| formula | case | method | remark | binding energy to the surface (negative if bound) [eV] |
|---|---|---|---|---|
| TiCl₄ on F/H-terminated AlN(10-10) (one F atop every surface Al, one H atop every surface N) | intact molecule, surface coverage 1.08 nm^-2 | ωB97M-V//r2SCAN+rVV10 | not checked against measurements | -0.89 |
| C₂H₆ on an amorphous HfO₂ film surface with [OH] = 6.7 nm⁻² | intact molecule, surface coverage 0.84 nm^-2 | HSE06-D3//r2SCAN+rVV10 | not checked against measurements; one small patch, and a learned potential made the glass | -0.52 |
| HfCl₄ adsorbed on amorphous SiO₂ (F: 4.1 nm⁻²) | intact molecule, surface coverage 0.69 nm^-2 | HSE06-D3//r2SCAN+rVV10 | not checked against measurements; one small patch, and a learned potential made the glass; the surface is metastable, as it has a lower form | -0.75 |
| Pt(MeCp)Me3 adsorbed on Si(100)-(2×1), with one F on each dimer atom | intact molecule, surface coverage 0.85 nm^-2 | r2SCAN+rVV10 in VASP | not checked against measurements | -0.55 |